First-principles data

tetragonal SnO2 (P42/mnm) with 4.17% of the Sn atoms replaced by V (1.1×10²¹ cm⁻³), neutral dopants in a periodic supercell, undoped r2SCAN lattice parameters, without SOC | r2SCAN (remark: not checked against measurements) | mean energy of the second-lowest majority-spin V d level in the conduction band above the valence band edge 3.99 eV | lower edge of the second-lowest majority-spin V d resonance in the conduction band relative to the valence band maximum 3.71 eV | upper edge of the second-lowest majority-spin V d resonance in the conduction band relative to the VBM 4.14 eV | filling of the second majority-spin V d level counted up from the lowest, in the conduction band 0.0 % | fraction of the second-lowest majority-spin V d conduction-band state localized on V 47 %
V-doped ZnO (P63mc, 6.25% of Zn sites substituted, 2.6×10²¹ cm⁻³), neutral dopants in a periodic supercell, undoped r2SCAN lattice parameters, without SOC | HSE06 on r²SCAN geometries (remark: not checked against measurements) | mean energy of the second-lowest majority-spin V d level in the conduction band above the valence band edge 5.25 eV | lower edge of the second-lowest majority-spin V d resonance in the conduction band relative to the valence band maximum 5.05 eV | upper edge of the second-lowest majority-spin V d resonance in the conduction band relative to the VBM 5.81 eV | filling of the second majority-spin V d level counted up from the lowest, in the conduction band 0.0 % | fraction of the second-lowest majority-spin V d conduction-band state localized on V 73 %